Relaxed structures from a DFT study of a free-standing (0001) film of 7 cation layers cut from α (corundum, R-3c) Al2O3; indexed on a 4.8 × 4.8 × 13.0 Å cell, 2×2 cell, bare, doped with 2 Mg for Al and 1 O vacancy per 78 Å² cell

They can include metastable forms, forms that only their symmetry keeps from distorting, and reference structures, such as a clean host or a free molecule. Many lattices were held, and may come from another functional. Learned potentials proposed many of the starting structures, and made any amorphous part.

A film (54 Al, 2 Mg and 83 O atoms), relaxed in r2SCAN+rVV10:
139
Lattice="9.4992 0 0 4.7496 8.2266 0 0 0 28.1" pbc="T T F"
Al 4.758 0.016 7.022
Al 9.507 0.016 7.024
Al 7.133 4.129 7.023
Al 11.882 4.129 7.022
O 1.689 0.056 7.168
O 6.438 0.056 7.167
O 3.882 1.451 7.168
O 8.632 1.451 7.168
O 1.577 2.654 7.168
O 6.327 2.654 7.168
O 4.063 4.169 7.168
O 8.813 4.169 7.168
O 6.257 5.565 7.168
O 11.007 5.564 7.167
O 3.952 6.767 7.168
O 8.701 6.767 7.168
Al 4.757 2.758 8.043
Al 9.507 2.758 8.044
Al 7.132 6.871 8.044
Al 11.882 6.871 8.043
Al 2.383 1.387 8.308
Al 7.132 1.387 8.308
Al 4.757 5.5 8.308
Al 9.507 5.5 8.307
O 5.493 1.477 9.313
O 10.244 1.476 9.313
O 3.279 2.759 9.313
O 8.029 2.76 9.313
O 5.497 4.036 9.313
O 10.247 4.036 9.314
O 7.869 5.59 9.313
O 12.618 5.59 9.313
O 5.654 6.873 9.314
O 10.404 6.872 9.312
O 7.872 8.149 9.313
O 12.622 8.149 9.313
Al 4.757 0.014 10.194
Al 9.506 0.016 10.195
Al 7.131 4.129 10.194
Al 11.881 4.128 10.195
Al 4.756 2.756 10.638
Al 9.506 2.758 10.639
Al 7.131 6.871 10.639
Al 11.881 6.87 10.637
O 1.463 0.01 11.494
O 6.212 0.008 11.489
O 4.031 1.278 11.491
O 8.784 1.279 11.49
O 6.399 2.87 11.49
O 11.147 2.869 11.492
O 3.838 4.121 11.491
O 8.587 4.123 11.492
O 6.409 5.392 11.491
O 11.157 5.392 11.491
O 8.772 6.983 11.491
O 13.524 6.983 11.49
Al 2.38 1.387 12.328
Al 7.132 1.386 12.319
Al 4.757 5.499 12.322
Al 9.505 5.499 12.324
Al 0.01 0.014 12.819
Al 4.751 0.015 12.816
Al 7.134 4.128 12.818
Al 11.877 4.127 12.818
O 7.859 0.127 13.643
O 5.676 1.386 13.64
O 3.103 2.642 13.647
O 5.485 4.24 13.65
O 3.303 5.5 13.643
O 10.227 6.758 13.646
O 3.107 0.125 13.656
O 0.924 1.384 13.659
O 7.86 2.643 13.651
O 10.23 4.239 13.651
O 8.05 5.5 13.657
O 5.485 6.756 13.653
Al 4.752 2.754 14.47
Al 9.506 2.757 14.504
Al 7.13 6.872 14.501
Al 11.877 6.871 14.466
Al 2.371 1.383 14.983
Al 7.134 1.381 14.966
Al 4.754 5.497 14.973
Al 9.504 5.499 14.973
O 4.029 1.487 15.802
O 8.769 1.498 15.825
O 6.208 2.749 15.8
O 10.955 2.759 15.818
O 4.014 4.01 15.791
O 8.772 4.009 15.807
O 6.405 5.607 15.82
O 11.162 5.606 15.795
O 8.583 6.867 15.831
O 13.344 6.878 15.802
O 6.399 8.12 15.818
O 11.148 8.133 15.788
Al 7.13 4.114 16.605
Al 0.011 0.02 16.666
Al 4.76 0.026 16.661
Al 11.879 4.127 16.658
Al 4.73 2.739 17.089
Al 11.907 6.876 17.07
Al 9.495 2.74 17.169
Al 7.116 6.867 17.157
O 5.606 4.125 17.925
O 10.267 7.002 17.913
O 3.258 0.011 18.013
O 8.01 0.002 17.978
O 0.733 1.261 17.974
O 5.467 1.309 18.014
O 3.104 2.842 17.969
O 7.863 2.872 18.044
O 10.372 4.146 17.972
O 7.884 5.34 17.995
O 12.594 5.413 17.99
O 5.487 6.955 18.022
Al 9.564 5.6 18.797
Al 2.334 1.398 19.008
Al 4.748 5.493 19.038
Al 7.135 1.368 19.059
Al 6.967 4.092 19.132
Al 9.448 0.002 19.246
Al 11.833 4.1 19.262
Al 9.445 8.197 19.285
O 8.848 6.689 20.048
O 6.272 0.079 20.137
O 1.716 2.741 20.124
O 6.417 2.716 20.141
O 3.922 4.21 20.117
O 6.249 5.31 20.132
O 10.931 5.398 20.098
O 3.849 1.268 20.188
O 8.55 1.265 20.156
Al 4.717 2.725 20.233
O 4.027 6.795 20.156
Al 11.834 6.83 20.23
O 1.442 0.226 20.269
Mg 7.102 6.863 20.593
Mg 10.041 1.761 21.078

A film (54 Al, 2 Mg and 83 O atoms), relaxed in r2SCAN+rVV10:
139
Lattice="9.4992 0 0 4.7496 8.2266 0 0 0 28.1" pbc="T T F"
Al 2.409 4.097 7.002
Al 7.158 4.097 7.004
Al 4.783 8.211 7.003
Al 9.533 8.21 7.002
O 1.714 0.024 7.147
O 6.464 0.024 7.147
O 3.908 1.419 7.147
O 8.658 1.419 7.148
O 1.603 2.622 7.147
O 6.352 2.622 7.148
O 4.089 4.137 7.147
O 8.839 4.137 7.148
O 6.283 5.532 7.148
O 11.033 5.532 7.147
O 3.978 6.735 7.147
O 8.727 6.735 7.147
Al 4.783 2.726 8.023
Al 9.533 2.726 8.023
Al 7.158 6.839 8.023
Al 11.908 6.839 8.022
Al 2.408 1.355 8.287
Al 7.158 1.355 8.287
Al 4.783 5.468 8.287
Al 9.533 5.468 8.287
O 5.52 1.445 9.293
O 10.269 1.445 9.292
O 3.305 2.728 9.292
O 8.055 2.729 9.294
O 5.524 4.004 9.294
O 10.273 4.005 9.293
O 7.895 5.558 9.293
O 12.644 5.559 9.292
O 5.68 6.841 9.293
O 10.43 6.841 9.292
O 7.898 8.118 9.292
O 12.648 8.117 9.292
Al 2.408 4.097 10.173
Al 7.158 4.097 10.177
Al 4.783 8.21 10.174
Al 9.533 8.21 10.173
Al 4.783 2.726 10.618
Al 9.532 2.725 10.618
Al 7.158 6.839 10.618
Al 11.907 6.839 10.616
O 4.06 1.247 11.468
O 8.809 1.247 11.469
O 1.675 2.838 11.47
O 6.425 2.839 11.473
O 3.864 4.092 11.469
O 8.614 4.09 11.473
O 6.436 5.361 11.471
O 11.184 5.361 11.47
O 4.051 6.951 11.471
O 8.8 6.951 11.469
O 6.239 8.204 11.469
O 10.989 8.204 11.469
Al 2.408 1.353 12.3
Al 7.158 1.354 12.302
Al 4.786 5.468 12.303
Al 9.532 5.467 12.303
Al 2.408 4.095 12.795
Al 7.161 4.097 12.803
Al 4.785 8.209 12.796
Al 9.529 8.21 12.794
O 3.135 0.094 13.628
O 7.882 0.097 13.625
O 0.951 1.351 13.63
O 5.704 1.352 13.629
O 3.137 2.613 13.622
O 7.889 2.608 13.632
O 5.509 4.213 13.625
O 10.261 4.21 13.63
O 3.331 5.468 13.625
O 8.081 5.468 13.633
O 5.511 6.73 13.634
O 10.259 6.726 13.626
Al 11.908 6.838 14.429
Al 4.786 2.731 14.456
Al 9.535 2.725 14.474
Al 7.161 6.836 14.486
Al 2.408 1.355 14.944
Al 7.156 1.361 14.957
Al 4.791 5.473 14.957
Al 9.527 5.458 14.956
O 8.789 1.432 15.817
O 4.052 1.474 15.779
O 6.234 2.741 15.773
O 10.982 2.712 15.774
O 4.039 3.999 15.783
O 8.798 3.97 15.783
O 6.436 5.584 15.79
O 11.187 5.571 15.79
O 8.624 6.848 15.791
O 13.358 6.861 15.781
O 6.457 8.1 15.793
O 11.165 8.094 15.788
Al 4.763 0.003 16.594
Al 2.402 4.058 16.644
Al 4.833 8.193 16.632
Al 7.157 4.1 16.661
Al 11.9 6.833 17.015
Al 9.512 2.697 17.115
Al 4.783 2.76 17.079
Al 7.157 6.852 17.159
O 0.749 1.242 17.94
O 5.542 1.308 17.925
O 5.685 4.117 17.936
O 10.468 4.07 17.895
O 7.926 5.392 17.928
O 5.489 6.962 17.938
O 3.171 2.84 17.971
O 7.892 2.849 17.982
O 12.64 5.451 18.009
O 10.23 6.937 18.002
O 8.081 8.203 18.034
O 12.683 8.106 18.113
Al 9.577 5.337 18.815
Al 4.84 5.476 18.94
Al 4.811 0.151 19.119
Al 2.365 1.374 19.119
Al 7.172 1.434 19.064
Al 9.555 0.098 19.249
Al 2.396 4.112 19.283
Al 7.199 4.19 19.299
Al 11.96 6.935 19.737
O 11.005 5.523 20
O 6.25 0.08 20.118
O 8.6 1.291 20.128
O 1.766 2.739 20.14
O 6.451 2.745 20.14
O 3.971 4.259 20.12
O 8.734 4.452 20.12
O 6.249 5.4 20.089
O 1.579 0.141 20.17
O 3.94 1.292 20.15
O 4.139 6.846 20.187
Al 4.764 2.78 20.26
Mg 9.496 2.828 20.666
Mg 5.895 6.851 21.098

A film (54 Al, 2 Mg and 83 O atoms), relaxed in r2SCAN+rVV10:
139
Lattice="9.4992 0 0 4.7496 8.2266 0 0 0 28.1" pbc="T T F"
Al 4.755 0.013 7.001
Al 9.505 0.013 7.001
Al 7.13 4.126 7.003
Al 11.88 4.126 7.003
O 1.686 0.053 7.144
O 6.436 0.053 7.144
O 3.88 1.448 7.144
O 8.63 1.449 7.144
O 1.575 2.651 7.145
O 6.325 2.651 7.145
O 4.062 4.166 7.145
O 8.811 4.166 7.145
O 6.255 5.562 7.145
O 11.005 5.562 7.144
O 3.95 6.764 7.144
O 8.7 6.764 7.145
Al 4.756 2.755 8.02
Al 9.505 2.755 8.02
Al 7.13 6.868 8.02
Al 11.88 6.868 8.019
Al 2.38 1.384 8.284
Al 7.13 1.384 8.284
Al 4.755 5.497 8.285
Al 9.505 5.497 8.285
O 5.493 1.475 9.289
O 10.242 1.474 9.29
O 3.278 2.758 9.29
O 8.028 2.758 9.291
O 5.497 4.034 9.291
O 10.246 4.034 9.29
O 7.867 5.587 9.291
O 12.617 5.588 9.289
O 5.653 6.87 9.29
O 10.403 6.871 9.29
O 7.871 8.147 9.289
O 12.621 8.147 9.289
Al 4.756 0.013 10.17
Al 9.505 0.013 10.171
Al 7.131 4.126 10.174
Al 11.88 4.126 10.172
Al 4.757 2.757 10.615
Al 9.506 2.756 10.615
Al 7.132 6.869 10.615
Al 11.88 6.869 10.614
O 1.463 0.009 11.467
O 6.213 0.009 11.468
O 4.035 1.279 11.465
O 8.782 1.278 11.467
O 6.398 2.87 11.47
O 11.148 2.869 11.467
O 3.838 4.122 11.468
O 8.588 4.12 11.47
O 6.409 5.391 11.47
O 11.158 5.391 11.469
O 8.775 6.982 11.466
O 13.522 6.982 11.467
Al 2.385 1.386 12.297
Al 7.131 1.388 12.301
Al 4.758 5.499 12.3
Al 9.506 5.498 12.3
Al 4.76 0.017 12.793
Al 9.507 0.017 12.792
Al 2.383 4.125 12.796
Al 7.131 4.127 12.8
O 3.114 0.126 13.618
O 7.858 0.128 13.624
O 0.927 1.388 13.625
O 5.678 1.387 13.631
O 3.109 2.646 13.626
O 7.859 2.642 13.628
O 5.481 4.24 13.633
O 10.236 4.24 13.629
O 3.305 5.497 13.626
O 8.057 5.501 13.625
O 5.481 6.757 13.622
O 10.236 6.754 13.624
Al 7.131 6.872 14.441
Al 11.884 6.868 14.433
Al 4.753 2.762 14.484
Al 9.507 2.758 14.468
Al 2.382 1.399 14.944
Al 7.126 1.391 14.952
Al 4.754 5.488 14.957
Al 9.519 5.486 14.957
O 4.026 1.503 15.771
O 8.773 1.482 15.794
O 6.204 2.759 15.792
O 10.953 2.751 15.796
O 4.008 4.018 15.808
O 8.763 4.009 15.773
O 6.419 5.609 15.775
O 11.167 5.594 15.801
O 8.626 6.87 15.797
O 13.348 6.891 15.78
O 6.425 8.131 15.758
O 11.145 8.115 15.779
Al 0.052 0.035 16.617
Al 4.754 0.057 16.608
Al 7.131 4.123 16.638
Al 2.362 4.092 16.721
Al 11.891 6.856 17.015
Al 4.732 2.741 17.143
Al 9.492 2.756 17.1
Al 7.18 6.864 17.055
O 5.489 1.245 17.926
O 7.837 2.845 17.939
O 5.62 4.145 17.947
O 5.524 7.014 17.878
O 8.05 8.215 17.929
O 10.212 1.286 17.985
O 3.131 2.816 18
O 10.35 4.109 17.959
O 3.153 5.423 17.974
O 7.841 5.401 17.983
O 12.712 8.198 18.022
O 10.37 6.917 18.104
Al 4.823 5.613 18.732
Al 7.085 1.433 18.943
Al 2.392 1.399 19.086
Al 9.514 5.419 19.053
Al 9.418 8.215 19.198
Al 9.472 0.014 19.251
Mg 2.378 4.063 19.348
Al 7.058 4.088 19.257
Al 11.793 6.866 19.754
O 4.006 6.727 19.989
O 1.531 0.038 20.103
O 3.845 1.244 20.15
O 8.58 1.289 20.123
O 6.423 2.71 20.094
O 8.641 4.195 20.138
O 6.12 5.394 20.074
O 8.754 6.783 20.096
O 6.252 0.14 20.175
O 10.972 5.462 20.218
Al 7.078 6.792 20.238
O 1.64 2.601 20.282
Al 9.468 2.725 20.294
Mg 5.364 1.638 21.099

A film (54 Al, 2 Mg and 83 O atoms), relaxed in r2SCAN+rVV10:
139
Lattice="9.4992 0 0 4.7496 8.2266 0 0 0 27.4" pbc="T T F"
Al 4.724 0.003 6.978
Al 9.474 0.003 6.98
Al 7.099 4.117 6.98
Al 11.848 4.116 6.98
O 1.655 0.043 7.124
O 6.405 0.043 7.124
O 3.85 1.439 7.123
O 8.599 1.439 7.124
O 1.544 2.64 7.123
O 6.293 2.641 7.124
O 4.03 4.156 7.125
O 8.779 4.156 7.123
O 6.224 5.552 7.124
O 10.974 5.552 7.123
O 3.919 6.754 7.124
O 8.668 6.754 7.124
Al 4.725 2.745 8
Al 9.474 2.745 8
Al 7.099 6.858 8
Al 11.849 6.859 7.999
Al 2.35 1.374 8.263
Al 7.099 1.374 8.263
Al 4.725 5.488 8.264
Al 9.474 5.487 8.263
O 5.463 1.465 9.269
O 10.21 1.464 9.27
O 3.248 2.747 9.268
O 7.998 2.747 9.27
O 5.467 4.023 9.27
O 10.216 4.024 9.267
O 7.838 5.578 9.269
O 12.586 5.578 9.27
O 5.622 6.86 9.27
O 10.373 6.861 9.269
O 7.841 8.137 9.269
O 12.59 8.137 9.269
Al 4.727 0.004 10.15
Al 11.849 4.115 10.149
Al 9.474 0.002 10.152
Al 7.103 4.116 10.153
Al 4.729 2.747 10.595
Al 9.475 2.742 10.595
Al 7.101 6.859 10.595
Al 11.85 6.858 10.594
O 4.007 1.268 11.445
O 11.118 2.858 11.445
O 3.807 4.113 11.442
O 8.56 4.107 11.448
O 6.38 5.381 11.446
O 11.123 5.378 11.447
O 8.746 6.972 11.443
O 13.492 6.974 11.448
O 6.181 8.225 11.445
O 8.75 1.265 11.452
O 6.373 2.858 11.451
O 10.935 8.225 11.451
Al 2.355 1.371 12.275
Al 7.1 1.376 12.287
Al 4.731 5.487 12.277
Al 9.47 5.489 12.273
Al 4.725 0.009 12.773
Al 9.481 0.005 12.777
Al 7.102 4.114 12.782
Al 11.855 4.113 12.77
O 3.075 0.103 13.593
O 7.831 0.123 13.629
O 0.893 1.384 13.601
O 5.659 1.377 13.615
O 3.078 2.632 13.598
O 7.843 2.632 13.621
O 5.448 4.22 13.595
O 10.212 4.227 13.624
O 3.272 5.502 13.585
O 8.031 5.478 13.6
O 5.449 6.747 13.61
O 10.219 6.753 13.604
Al 11.864 6.852 14.4
Al 9.484 2.737 14.463
Al 4.727 2.755 14.459
Al 7.094 6.844 14.481
Al 2.35 1.38 14.908
Al 7.121 1.405 14.949
Al 4.73 5.498 14.928
Al 9.483 5.452 14.915
O 4.014 1.471 15.712
O 3.925 4.078 15.716
O 6.361 5.559 15.74
O 8.592 6.811 15.706
O 6.388 8.154 15.741
O 8.764 1.462 15.823
O 10.929 2.749 15.778
O 6.229 2.751 15.797
O 8.75 3.988 15.805
O 11.129 5.628 15.786
O 13.302 6.904 15.782
O 11.099 8.185 15.844
Al 9.386 8.176 16.435
Al 11.826 4.115 16.625
Al 7.093 4.154 16.646
Al 4.814 8.214 16.641
Al 11.868 6.908 17.005
Al 9.481 2.735 17.105
Mg 4.688 2.871 17.054
Mg 7.158 6.866 17.149
O 3.566 0.222 17.936
O 0.766 1.286 17.998
O 3.028 2.932 17.995
O 10.384 4.119 17.974
O 7.947 5.321 18.043
O 5.431 6.993 18.008
O 10.309 7 18.029
O 7.961 0.01 18.093
O 7.864 2.759 18.053
O 5.714 4.173 18.064
O 12.591 5.536 18.056
Al 2.452 1.453 18.942
Al 9.52 5.439 19.011
Al 4.806 5.536 19.025
Al 7.373 1.423 19.244
Al 7.18 4.139 19.261
Al 11.892 4.149 19.267
Al 9.486 8.146 19.336
Al 4.871 8.226 19.284
Al 11.947 6.878 19.645
O 6.349 0.162 20.01
O 4.02 1.399 20.026
O 1.733 0.121 20.077
O 3.968 4.275 20.137
O 11.02 5.481 20.083
O 4.098 6.864 20.147
O 1.78 2.723 20.193
O 6.496 2.718 20.181
O 8.734 4.194 20.204
O 6.285 5.407 20.215
O 8.808 6.789 20.182
O 8.81 1.308 20.279
Al 4.819 2.848 20.327
Al 9.622 2.786 20.422
Al 7.142 6.831 20.397

A film (54 Al, 2 Mg and 83 O atoms), relaxed in r2SCAN+rVV10:
139
Lattice="9.4992 0 0 4.7496 8.2266 0 0 0 27.4" pbc="T T F"
Al 7.11 4.106 6.992
Al 11.859 4.105 6.993
Al 9.484 8.219 6.992
Al 14.234 8.218 6.993
O 1.666 0.032 7.138
O 6.416 0.032 7.136
O 3.86 1.428 7.137
O 8.61 1.428 7.137
O 1.555 2.63 7.137
O 6.305 2.63 7.136
O 4.041 4.146 7.137
O 8.791 4.146 7.137
O 6.235 5.541 7.138
O 10.985 5.541 7.137
O 3.93 6.743 7.137
O 8.679 6.743 7.137
Al 4.736 2.735 8.011
Al 9.485 2.735 8.013
Al 7.11 6.848 8.013
Al 11.86 6.848 8.012
Al 2.361 1.364 8.277
Al 7.11 1.364 8.276
Al 4.735 5.477 8.277
Al 9.485 5.477 8.277
O 5.474 1.455 9.281
O 10.224 1.455 9.284
O 3.259 2.738 9.281
O 8.009 2.738 9.282
O 5.477 4.014 9.282
O 10.227 4.014 9.283
O 7.848 5.568 9.283
O 12.598 5.568 9.284
O 5.634 6.85 9.283
O 10.384 6.85 9.281
O 7.852 8.127 9.282
O 12.602 8.126 9.281
Al 7.112 4.106 10.163
Al 11.862 4.106 10.165
Al 9.487 8.22 10.162
Al 14.235 8.219 10.165
Al 4.737 2.737 10.606
Al 9.488 2.736 10.608
Al 7.113 6.848 10.608
Al 11.863 6.847 10.608
O 4.014 1.259 11.456
O 8.762 1.258 11.458
O 6.381 2.85 11.458
O 11.132 2.852 11.46
O 3.819 4.102 11.462
O 8.57 4.101 11.462
O 6.389 5.369 11.461
O 11.139 5.37 11.463
O 8.756 6.962 11.459
O 13.504 6.962 11.464
O 6.193 8.213 11.46
O 10.945 8.214 11.456
Al 2.363 1.364 12.29
Al 7.111 1.366 12.281
Al 4.739 5.477 12.298
Al 9.486 5.48 12.297
Al 7.113 4.115 12.786
Al 11.861 4.111 12.789
Al 4.746 8.219 12.79
Al 9.488 8.216 12.784
O 3.096 0.112 13.615
O 7.846 0.107 13.621
O 0.905 1.388 13.596
O 5.66 1.358 13.607
O 3.089 2.626 13.624
O 7.839 2.634 13.63
O 5.462 4.206 13.62
O 10.213 4.226 13.63
O 3.287 5.474 13.628
O 8.039 5.486 13.619
O 5.468 6.727 13.619
O 10.228 6.738 13.615
Al 4.73 2.72 14.444
Al 9.494 2.74 14.451
Al 11.868 6.844 14.466
Al 7.12 6.86 14.474
Al 7.121 1.334 14.92
Al 2.359 1.38 14.94
Al 9.501 5.505 14.949
Al 4.741 5.482 14.95
O 6.166 2.674 15.749
O 6.322 8.164 15.694
O 4.004 1.466 15.809
O 8.752 1.521 15.792
O 10.95 2.771 15.778
O 4.02 3.995 15.804
O 8.749 4.051 15.826
O 6.408 5.535 15.762
O 11.149 5.595 15.796
O 8.602 6.855 15.784
O 13.314 6.867 15.777
O 11.132 8.117 15.782
Al 7.047 4.002 16.487
Al 9.482 0.024 16.616
Al 11.872 4.129 16.667
Al 9.491 8.206 16.671
Al 4.741 2.73 17.089
Al 9.539 2.787 17.096
Al 11.862 6.882 17.1
Mg 7.059 6.972 17.061
O 5.75 4.156 17.913
O 5.371 7.01 17.946
O 8.003 0.06 17.953
O 5.52 1.342 18.017
O 10.255 1.318 17.965
O 3.167 2.854 18.006
O 7.886 2.998 17.954
O 10.466 4.091 17.991
O 12.62 5.422 17.988
O 10.248 7.015 17.971
O 3.329 0.04 18.068
Al 4.79 5.546 18.899
Al 7.127 1.333 19
Al 2.406 1.395 18.991
Al 9.511 0.026 19.209
Mg 9.682 5.514 19.199
Al 4.78 0.001 19.287
Al 7.114 3.986 19.336
Al 2.455 4.148 19.282
O 6.44 5.536 19.822
O 6.375 0.077 20.142
O 1.554 0.162 20.129
O 8.645 1.348 20.079
O 1.748 2.73 20.148
O 4.094 4.253 20.072
O 3.884 1.3 20.19
O 6.421 2.649 20.19
O 8.651 4.177 20.189
O 4.144 6.843 20.15
Al 4.743 2.723 20.302
Al 9.563 2.759 20.261
O 8.856 6.9 20.295
Al 7.192 6.976 20.307
O 11.21 5.378 20.36
Al 11.976 6.865 20.408

A film (54 Al, 2 Mg and 83 O atoms), relaxed in r2SCAN+rVV10:
139
Lattice="9.4992 0 0 4.7496 8.2266 0 0 0 27.3" pbc="T T F"
Al 2.373 4.1 7.004
Al 7.124 4.102 7.023
Al 4.754 8.215 7.01
Al 9.5 8.221 7
O 1.685 0.038 7.141
O 6.432 0.035 7.145
O 8.807 4.142 7.145
O 6.247 5.538 7.143
O 10.999 5.538 7.137
O 3.94 6.742 7.141
O 8.693 6.745 7.14
O 3.875 1.429 7.154
O 8.627 1.423 7.16
O 1.568 2.626 7.155
O 6.318 2.626 7.153
O 4.053 4.141 7.156
Al 4.751 2.732 8.033
Al 9.497 2.735 8.03
Al 7.123 6.847 8.013
Al 11.871 6.847 8.007
Al 2.374 1.365 8.291
Al 7.124 1.365 8.291
Al 4.751 5.476 8.286
Al 9.498 5.475 8.28
O 5.483 1.44 9.299
O 10.23 1.461 9.31
O 3.275 2.731 9.306
O 8.023 2.742 9.297
O 5.494 4.002 9.296
O 10.25 4.015 9.285
O 7.862 5.569 9.284
O 12.617 5.57 9.29
O 10.395 6.847 9.275
O 5.634 6.871 9.264
O 7.859 8.128 9.292
O 12.612 8.134 9.309
Al 2.378 4.105 10.182
Al 7.13 4.114 10.2
Al 4.757 8.221 10.177
Al 9.484 8.202 10.166
Al 4.752 2.74 10.627
Al 9.511 2.761 10.624
Al 11.881 6.822 10.59
Al 7.114 6.858 10.607
O 6.338 5.42 11.393
O 10.927 8.16 11.447
O 1.454 0.003 11.456
O 4.043 1.259 11.5
O 8.759 1.314 11.534
O 6.408 2.8 11.467
O 1.653 2.854 11.48
O 3.833 4.112 11.478
O 8.611 4.1 11.478
O 11.158 5.381 11.452
O 8.756 6.965 11.474
O 13.499 7.004 11.491
Al 7.056 1.265 12.173
Al 2.377 1.371 12.327
Al 4.744 5.5 12.313
Al 9.509 5.488 12.325
Al 0.03 0.013 12.819
Al 11.881 4.134 12.805
Mg 7.069 4.242 12.787
Al 9.492 8.224 12.81
O 0.997 1.304 13.619
O 5.786 1.45 13.639
O 10.264 4.327 13.612
O 3.287 5.53 13.631
O 5.49 6.752 13.643
O 3.149 0.125 13.67
O 7.865 0.249 13.661
O 3.106 2.644 13.657
O 5.384 4.255 13.681
O 8.118 5.567 13.689
O 10.271 6.817 13.65
Al 4.75 2.773 14.482
Mg 9.641 2.757 14.514
Al 11.879 6.846 14.491
Al 7.142 6.87 14.496
Al 2.394 1.373 14.988
Al 4.753 5.485 14.973
Al 9.501 5.492 14.976
Al 7.07 1.257 15.128
O 4.069 1.48 15.81
O 8.723 1.463 15.834
O 6.261 2.757 15.767
O 4.028 4.002 15.844
O 8.748 4.022 15.823
O 6.399 5.599 15.821
O 11.157 5.579 15.826
O 8.584 6.868 15.849
O 13.321 6.871 15.801
O 6.397 8.116 15.823
O 11.028 2.713 15.908
O 11.106 8.056 15.854
Al 2.385 4.104 16.694
Al 7.138 4.131 16.677
Al 4.749 8.226 16.674
Al 9.471 8.214 16.711
Al 4.745 2.744 17.124
Al 9.501 2.746 17.101
Al 11.864 6.828 17.135
Al 7.119 6.852 17.119
O 5.491 1.277 17.992
O 10.222 1.273 18.005
O 3.137 2.828 18.037
O 7.867 2.833 18.004
O 5.653 4.104 17.991
O 10.395 4.107 18.017
O 3.114 5.384 18.008
O 7.855 5.399 18.016
O 5.481 6.942 17.995
O 10.235 6.94 18.026
O 8.018 8.226 18.011
O 12.759 8.208 18.002
Al 2.37 1.366 19.015
Al 7.124 1.366 19.009
Al 4.749 5.478 19.01
Al 9.496 5.477 19.021
Al 2.372 4.106 19.288
Al 7.123 4.106 19.271
Al 9.497 8.218 19.294
Al 14.244 8.22 19.268
O 1.565 0.094 20.144
O 8.619 1.298 20.147
O 6.422 2.696 20.141
O 6.244 5.411 20.146
O 4.054 6.81 20.147
O 6.318 0.102 20.156
O 3.873 1.298 20.16
O 1.677 2.693 20.157
O 3.944 4.219 20.159
O 8.687 4.212 20.156
O 10.999 5.415 20.161
O 8.8 6.809 20.164
Al 4.742 2.738 20.291
Al 9.494 2.735 20.279
Al 7.118 6.846 20.298
Al 11.874 6.852 20.3

A film (54 Al, 2 Mg and 83 O atoms), relaxed in r2SCAN+rVV10:
139
Lattice="9.4992 0 0 4.7496 8.2266 0 0 0 27.3" pbc="T T F"
Al 7.097 4.111 7.016
Al 11.841 4.102 6.989
Al 9.473 8.225 7.008
Al 14.217 8.21 6.981
O 1.648 0.033 7.13
O 6.406 0.029 7.135
O 3.84 1.432 7.124
O 8.598 1.42 7.132
O 1.534 2.627 7.131
O 6.29 2.634 7.13
O 8.781 4.147 7.129
O 4.022 4.152 7.135
O 6.214 5.545 7.13
O 10.973 5.539 7.147
O 3.908 6.739 7.144
O 8.668 6.746 7.134
Al 4.719 2.736 8
Al 9.464 2.734 7.999
Al 7.096 6.847 8.001
Al 11.84 6.849 8.02
Al 2.346 1.363 8.267
Al 7.094 1.363 8.27
Al 4.719 5.478 8.277
Al 9.468 5.478 8.275
O 5.449 1.441 9.255
O 10.213 1.457 9.29
O 7.993 2.729 9.265
O 3.233 2.754 9.265
O 5.451 4.015 9.278
O 10.223 4.019 9.285
O 7.823 5.55 9.264
O 12.578 5.576 9.312
O 5.614 6.86 9.272
O 10.372 6.851 9.287
O 7.834 8.122 9.271
O 12.594 8.127 9.286
Al 7.078 4.088 10.196
Al 11.85 4.104 10.161
Al 9.471 8.225 10.175
Al 14.223 8.215 10.162
Al 4.713 2.742 10.59
Al 9.477 2.706 10.58
Al 7.092 6.851 10.584
Al 11.861 6.87 10.615
O 3.941 1.306 11.39
O 6.334 2.812 11.419
O 8.567 4.046 11.4
O 6.372 5.409 11.438
O 8.747 6.926 11.417
O 8.756 1.247 11.475
O 11.101 2.883 11.488
O 3.787 4.125 11.479
O 11.105 5.43 11.542
O 13.507 6.958 11.484
O 6.185 8.224 11.471
O 10.969 8.206 11.477
Al 9.391 5.395 12.125
Al 2.351 1.384 12.291
Al 7.089 1.398 12.291
Al 4.764 5.472 12.293
Mg 4.682 0.094 12.761
Al 11.862 4.139 12.807
Al 14.244 8.222 12.777
Mg 7.122 4.123 12.862
O 0.901 1.374 13.644
O 7.852 0.062 13.664
O 3.015 0.163 13.687
O 5.727 1.425 13.694
O 7.914 2.556 13.685
O 3.08 2.652 13.656
O 5.375 4.25 13.686
O 10.229 4.295 13.678
O 3.254 5.52 13.67
O 8.303 5.707 13.656
O 5.485 6.742 13.667
Al 4.741 2.74 14.464
Al 9.513 2.718 14.462
Al 7.146 6.905 14.466
Al 12.125 6.879 14.636
Al 7.141 1.405 14.947
Al 2.373 1.372 14.957
Al 4.815 5.44 14.973
Al 9.455 5.378 15.084
O 4.03 1.48 15.824
O 10.951 2.749 15.817
O 6.213 2.751 15.85
O 4.017 4.006 15.849
O 8.744 3.952 15.85
O 6.467 5.582 15.803
O 11.147 5.625 15.778
O 8.647 6.867 15.825
O 11.165 8.08 15.777
O 8.786 1.444 15.854
O 13.408 6.819 15.894
O 6.415 8.109 15.853
Al 0.041 0.001 16.706
Al 4.771 0.015 16.67
Al 2.383 4.1 16.669
Al 7.114 4.093 16.704
Al 4.755 2.737 17.107
Al 9.501 2.712 17.119
Al 7.15 6.853 17.115
Al 11.883 6.853 17.175
O 0.751 1.272 18.025
O 5.505 1.267 17.996
O 3.124 2.825 18.008
O 7.879 2.823 18.03
O 5.657 4.106 18.015
O 10.405 4.11 17.985
O 3.112 5.385 18.006
O 7.877 5.387 18.008
O 5.519 6.937 18.027
O 10.255 6.942 18.008
O 8.04 8.216 18.012
O 12.784 8.214 18.021
Al 2.391 1.363 19.015
Al 7.137 1.363 19.022
Al 4.766 5.475 19.019
Al 9.511 5.474 19.015
Al 2.386 4.103 19.268
Al 7.139 4.103 19.289
Al 4.765 8.216 19.296
Al 9.511 8.218 19.273
O 1.692 2.697 20.149
O 11.012 5.41 20.149
O 1.586 0.099 20.166
O 6.33 0.092 20.156
O 3.89 1.3 20.151
O 8.635 1.293 20.169
O 6.44 2.692 20.161
O 3.952 4.212 20.151
O 8.711 4.208 20.157
O 6.264 5.408 20.163
O 4.065 6.803 20.161
O 8.821 6.806 20.151
Al 4.759 2.737 20.295
Al 9.511 2.729 20.299
Al 7.139 6.847 20.285
Al 11.884 6.844 20.319
